First-principles data

crystal, symmetry, functional, calculated energy band gap [eV]
Ir2 Ru1 W3, "P4/mmm, No. 123", HISS, 0.00